Simulation summary

We ran LAK on the tungsten rhenium oxide WReO6 in P4/mmm, tetragonal (3 GPa) and found that its DOS within ~0.2 eV of EF is 0.163 states/eV per atom.
We ran DFT-LDA on the tungsten niobium silicide WNbSi4 in C2/m, monoclinic and found that its avg. NN distance at the Nb site (10 neighbors) is 2.644 angstrom.